Simulation summary

crystal; space group; case; method; calculated band gap Eg [eV]
Mn1 S3 Se3 Sn2; Cm; +1.5% biaxial strain in the (001) plane; HISS; 0.2
CTe2 (carbon ditelluride); Pbcn; +1.6% biaxial strain in the (001) plane, other dimensions held; GW (G₀W₀@r2SCAN); 2.6